Computed values

Q: What does r2SCAN+SOC give for PrB4 (No. 127)?
A: The N(E) within ~0.4 eV of EF is 0.345 states/eV per atom, the max. atomic spin moment ms is 1.842 Bohr magnetons and the largest single-atom μ_orb (magnitude) is 0.432 Bohr magnetons.

Task: estimate the r²SCAN result for Sr4SiGe3F4 (Pm).
Answer: volume 20.7 A^3/atom

Q: What does GGA-PBEsol give for In4N2PSb (No. 1)?
A: The volume is 21.9 A^3/atom.

Q: What does r2SCAN+SOC give for V_C[0] in CuZr4C2N (No. 166) (supercell of 32 atoms) (remark: doubtful: the cells may differ in a second way, such as a distortion that only some of them made, so their differences needn't come from the stated change)?
A: The N(E) within ~0.4 eV of EF is 0.468 states/eV per atom.